First-principles data

- SiH2Cl2 adsorbed on InP(100)-(2×2), ending in P dimers with one H each, coverage 0.72 per nm², reacted: split into SiH2Cl (on P) and Cl (on In), 1 Si-Cl bond opened: r2SCAN+rVV10 (remark: not checked against measurements; other products may be lower) reactive adsorption energy relative to the gas-phase molecule (negative = exothermic) -0.68 eV
- germanium (Fd-3m, cubic), cleavage fracture on (100) planes, cut between atomic planes 1.42 Å apart: HSE06 on r2SCAN geometries (remark: not checked against measurements) relaxed cleavage energy (sum over both faces, 1×1 cell) 3.22 J/m^2
- monoclinic hafnium oxide (P21/c, monoclinic), La_Hf-S_O associate, charge 0, spin 1/2, on the O site with 3 Hf at a mean 2.08 Å, about C1 symmetry, nucleus: O with 3 Hf at 2.09 to 2.23 Å and 1 La at 2.42 Å, 3.01 Å from the atom with the most spin: PBEsol on HSE06 geometries (remark: this charge is never the stable one) isotropic part of the ¹⁷O hyperfine tensor -5.22 MHz, axial component of the ¹⁷O hyperfine tensor, (A∥ − A_iso)/2 -4.23 MHz, ¹⁷O quadrupolar coupling constant C_Q 0.80 MHz, Voronoi spin population of the atom 0.030 electrons
- ZB gallium arsenide, N_As-Te_As associate, charge +1, Cs symmetry, atom: the defect's N, with 4 Ga as neighbours: r2SCAN largest eigenvalue of the on-site force-constant matrix (all other atoms held fixed) 11.3 eV/Å², self-force constant along the middle principal axis with the rest of the lattice frozen 9.65 eV/Å², self-force constant along the softest principal axis with the rest of the lattice frozen 9.49 eV/Å²
- vitreous Ta3N5, reaction Ta-N + HBr → Ta-Br + H-N of one molecule with one Ta-N bond, mean over 3 typical bonds: PBE0-D3(BJ) on r2SCAN+rVV10 geometries (remark: the same calculation in r2SCAN+rVV10 missed its lab check on reaction energies; a learned potential made the glass; the search is unsure in glasses with a metal; many such bonds gave no path; at some sites the attacked bond doesn't fully break; the energy may include a settling of the glass; at some sites the energy may include a settling of the glass) E(product) − E(empty glass) − E(free molecule) 1.65 eV
- gas-phase ligand metathesis Ir(hfac)(CO)2 + AlCl3 → IrCl(CO)2 + Al(hfac)Cl2, hfac: hexafluoroacetylacetonate: ωB97X-D3(BJ) ΔS_TS (298 K, 1 bar, singlet, step 1 of 2, vs. separated reactants) -188.6 J/(mol K), zero-point part of the activation enthalpy with respect to the separated reactants in step 1 of the 2-step singlet mechanism 1.7 kJ/mol
- amorphous In-Ga-Zn oxide (In:Ga:Zn = 2:1:3), O atom (bonded to 1 In and 3 Zn; 3.92 Å from the defect) at an O vacancy holding one H (charge +1; as H on metal; the missing O was bonded to 1 In, 1 Ga and 1 Zn; nearest metals Zn at 1.9 Å, In at 2.2 Å, In at 3.0 Å, Zn at 3.1 Å and Zn at 3.1 Å): LAK on r2SCAN geometries (remark: such values missed their lab check; a learned potential made the glass; includes a lasting rearrangement of the glass) ¹⁷O quadrupole coupling constant (C_Q) -2.89 MHz
- hydroxylated α-cristobalite SiO2(101) with 4.9 single silanols per nm², reaction O-WF5* + BH3 → O-WHF4* + BH2F (ligand swap with a co-reactant; following O-H* + WF6 → O-WF5* + HF; the grafted W is bonded to one O of the surface), 1.63 nm² cell: r2SCAN+rVV10 r(W-H), bond formed, in the product geometry 1.68 Å
- gas-phase insertion reaction of SiF2 with HfI4 giving Hf(SiF2I)I3: collision-limit rate theory on CCSD(T)//ωB97X-D3(BJ) (remark: the same calculation in ωB97M-V missed its lab check on rates; no saddle was found, and the real rate may be far lower; may be far slower at low pressure; the bond is only partly broken in the product) upper bound on log10(k_∞/cm³ molecule⁻¹ s⁻¹) at 100 °C -9.7, upper bound on log10(k_∞/cm³ molecule⁻¹ s⁻¹) at 200 °C -10.1, upper bound on log10(k_∞/cm³ molecule⁻¹ s⁻¹) at 300 °C -10.6, upper bound on log10(k_∞/cm³ molecule⁻¹ s⁻¹) at 400 °C -11.0
- Al(CH3)2 adsorbed on the Al/Rh-terminated (110) surface of RhAl precovered with Al at 9.9 nm⁻², 1.01 nm² cell: rev-vdW-DF2 shortest adsorbate-to-substrate Al–Rh bond distance 2.62 Å, shortest bond between an Al atom of the adsorbate and an Al atom of the surface 2.85 Å, shortest adsorbate-to-substrate C–Al bond distance 2.55 Å, r_max(Al–C), adsorbate-internal bonds 2.06 Å, r_max(C–H), adsorbate-internal bonds 1.12 Å
- Mo(110) with no preadsorbed species, band of the in-plane vibration of H bonded to three Mo (mixed with the up-and-down vibration of H bonded to three Mo; the 3rd highest in wavenumber of 3 such; one mode per cell) at the reacting site after the step SiH2* → SiH* + H* (earlier: SiH4 dissociates at its bond to H, then the fragment gives H to the face), 1.1 nm² cell: rev-vdW-DF2 (remark: such values missed their lab check in r2SCAN+rVV10; the product may have lower forms) wave number (harmonic) 780 cm⁻¹
- 2nd intermediate of water cleaving the Si–Ge bond of Si(OH)3–Ge(GeH3)3 (cluster model, SiGe) in aqueous solution, 3 further explicit waters, in pure water, associative path; at this point: with the bond broken and a new group on the center: B3LYP-D4/C-PCM Si–Ge_LG distance (LG: leaving group) 4.171 Å
- diffusion of the pair of substitutional P and a vacancy on Si sites along the Σ11 (113)[1-10] symmetric tilt grain boundary in fluorite CoSi2: r2SCAN (remark: not checked against measurements) defect segregation energy, E_seg, from the CoSi2 bulk to the boundary (negative for attraction) -1.55 eV
- cadmium selenide (P63mc, hexagonal), interstitial copper atom at an I₂-type stacking fault on (0001), charge +1, relative to its lowest site in the bulk on the polar fault's lower-energy side: HSE06 on r2SCAN geometries (VASP) (remark: not checked against measurements; uncertain by about 0.01 eV from the potential step across the fault) relative energy of the site coordinated by 3 Se, 1.6 Å from the fault centre towards the anion-terminated face -0.015 eV
- 5-layer stack of InSe in AbbA CaaC AbbA BccB CaaC stacking, sites lettered from the bottom, anions in capitals: r2SCAN+rVV10 (remark: not checked against measurements) E_C(Γ) − E_vac,top -4.574 eV, fraction of the CBM state localized on layer 1 from the bottom 13 %, fraction of the CBM state localized on layer 2 from the bottom 21 %, fraction of the CBM state localized on layer 3 from the bottom 26 %, fraction of the CBM state localized on layer 4 from the bottom 24 %, fraction of the CBM state localized on layer 5 from the bottom 15 %
- bare α-Al2O3(1-102), ordered monolayer of the amine C18H39N (R-NH2 → RNH2*, R = octadecyl): BEEF-vdW on rev-vdW-DF2 geometries (remark: this kind of calculation missed its lab check) most favorable packing density by energy per molecule (2.74 or 4.11) 2.74 molecules/nm²
- chd adsorbed on Rh(111) precovered with 2.5 Me-amd per nm², 1.57 nm² cell, Me-amd: N,N'-dimethylacetamidinate, chd: 1,3-cyclohexadiene: r2SCAN+rVV10//rev-vdW-DF2 (remark: the same calculation in rev-vdW-DF2 missed its lab check on clean surfaces; the slab's lower magnetic state isn't used) adsorption energy ΔE_ads (exothermic negative) -2.25 eV
- Ru(0001) with no preadsorbed species, band of the antisymmetric N-C stretch of CH3 bonded to N (mixed with the rock of CH3 bonded to N; the lower in wavenumber of 2 such; 2 modes per cell) at the reacting site after the step Ta(NMe2)5 → Ta(NMe2)4* + NMe2*, 1.0 nm² cell: r2SCAN+rVV10 (remark: such values missed their lab check in r2SCAN+rVV10; the product may have lower forms) lowest harmonic frequency in the band 1018 cm⁻¹, harmonic vibrational frequency of the band's highest mode 1031 cm⁻¹
- zinc blende Si0.5Ge0.5, vanadium at an interstitial site, an ordered alloy, charge +1, spin 2, about Td symmetry, nucleus: Si with 4 Ge at 2.38 to 2.46 Å and 1 V at 2.51 Å, 2.51 Å from the atom with the most spin, mean of 4 alike: r2SCAN on HSE06 geometries (remark: the ground state is unsure; a mean over unlike nuclei or directions) Voronoi spin population of the atom 0.089 electrons
- a-GaZnO (Ga:Zn = 1:2), O atom (bonded to 4 Zn; 3.56 Å from the defect) at interstitial H (charge -1; as a hydroxyl; nearest metals Zn at 2.4 Å, Zn at 2.5 Å, Ga at 2.6 Å, Zn at 2.7 Å and Ga at 3.2 Å): LAK on r2SCAN geometries (remark: such values missed their lab check; a learned potential made the glass; the structure isn't a minimum in HSE06; metals trap two of the electrons, and in HSE06 such forms are almost never as stable as charge +1; includes a lasting rearrangement of the glass) ¹⁷O quadrupole coupling constant (C_Q) -1.83 MHz
- amorphous In-Zn oxide (In:Zn = 5:1), O atom (bonded to 3 In and 1 Zn; 3.72 Å from the defect) at an O vacancy with one H 2.1 Å away (charge -1; as H on metal; the missing O was bonded to 3 In; the metals nearest to the vacant site are In at 1.7 Å, In at 1.8 Å, In at 2.2 Å, In at 3.6 Å and In at 3.9 Å): r2SCAN (remark: such values missed their lab check; a learned potential made the glass; the structure isn't a minimum in HSE06; metals trap two of the electrons, and in HSE06 such forms are almost never as stable as charge +1; the sign means little, as η is near 1) ¹⁷O quadrupole coupling constant (C_Q) -1.93 MHz, electric field gradient asymmetry parameter 0.92
- wurtzite ZnO (P63mc), Cr on Zn's site, charge +1, spin 3/2, about Cs symmetry, nucleus: Cr with 4 O at 1.88 to 1.92 Å, part of the defect and with the most spin: DD-PBE0 on HSE06 geometries (remark: not checked against measurements) eQV_zz/h at the ⁵³Cr nucleus -26.6 MHz
- hydroxylated monoclinic ZrO2(-111), with 4.5 bridging OH per nm², reacted dicobalt hexacarbonyl tert-butylacetylene (rearranged), coverage 0.75 per nm²: r2SCAN on r2SCAN+rVV10 geometries (remark: other products may be lower) adsorbate-induced vacuum level shift relative to the adsorbate-free surface -0.28 eV
- a-InGaZnO4 obtained at a quenching rate of 3 K ps⁻¹, Zn atom (neighbours O at 1.96, 2.02 and 2.03 Å; H at 1.61 Å; nearest metal Zn at 2.65 Å; 1.61 Å from the defect) at an O vacancy with one H 2.1 Å away (charge -1; as H on metal; the missing O was bonded to 2 In, 1 Ga and 1 Zn; the metals nearest to the vacant site are In at 1.3 Å, In at 2.1 Å, Ga at 2.3 Å, Zn at 2.7 Å and Ga at 3.4 Å): LAK on r2SCAN geometries (remark: such values missed their lab check; a learned potential made the glass; metals trap two of the electrons, and in HSE06 such forms are almost never as stable as charge +1) C_Q (e²qQ/h) of ⁶⁷Zn -14.7 MHz, electric field gradient asymmetry parameter 0.24